Simulation summary

optB88-vdW//rev-vdW-DF2 gives CH₃C(CH₂)C(CH₂)(CH₃)O(ads) → CH₃C(CH₂)(O)C(CH₂)CH₂(ads) + H(ads) on the Ru(10-11) surface (remark: the same calculation in rev-vdW-DF2 missed its lab check) a reaction barrier measured from the adsorbed reactant of 0.40 eV.
rev-vdW-DF2 predicts that SiO* dissociation to O* and Si* on the Mo(321) surface (remark: this method missed its lab check; the barrier may be too low, as DFT didn't follow the whole path) has a reaction barrier measured from the adsorbed reactant of 0.41 eV and a transition-state energy relative to the gas-phase reactant of -4.07 eV.